Simulation summary

SiCl2CH2CHCH2* dissociation to SiClCH2CHCH2* + Cl* on Ni-terminated δ-Ni2Si(100) (cell axes ordered b < a < c) | harmonic transition-state theory on r²SCAN+rVV10//rev-vdW-DF2 (remark: the same calculation in rev-vdW-DF2 missed its lab check on barriers) | log10 k_f(200 °C) in s⁻¹: 9.0 | log10 k_f(300 °C) in s⁻¹: 9.7 | log10 k_f(400 °C) in s⁻¹: 10.1 | log10 of the reverse rate constant in s⁻¹ at 300 °C, per site at unit coverages: 9.7
initially clean Si(100)-p(2×2) (asymmetric dimers) with 3.4 Cl/nm² added, recoil ejection of SiCl from the surface, single trajectory, recoil energy 9.252 eV, whole SiCl group kicked along the outward surface normal, 3 Si–Si bonds to the surface, group's Si atom 1.94 Å below the topmost atom, 1.18 nm² cell, 0 K | r²SCAN molecular dynamics | maximum attractive force on the departing SiCl: 4.61 eV/Å | increase in SiCl height at maximum force F_max: 1.09 Å | angle between the SiCl velocity and the surface normal at the moment of escape: 23 deg | parallel kinetic energy E_∥ of SiCl on clearing the surface: 0.11 eV | kinetic energy of the SiCl group about its centre of mass as it comes free: 0.54 eV | slab kinetic energy at the moment of SiCl escape: 0.98 eV